formula  space group  case  functional  remark  result
BaNiAuP  P4/nmm  (100) surface, 3.9 Å film  r2SCAN  -  γ<sub>surf</sub> 0.75 J m-2
monoclinic Cd<sub>8</sub>GeP<sub>15</sub>Sr<sub>12</sub>  No. 8  -  optPBE-vdW  doubtful  maximum local spin moment 0.050 μ_B
orthorhombic MgN<sub>5</sub>Ti<sub>4</sub>  No. 71  (001) surface plane, film thickness 7.5 Å  BEEF-vdW  -  work function 3.49 eV
tetragonal tristrontium silicate  No. 140  point defect La<sub>Sr</sub> (10-fold site), 1 of 12 replaced  PBEsol  -  substitution energy 1.46 eV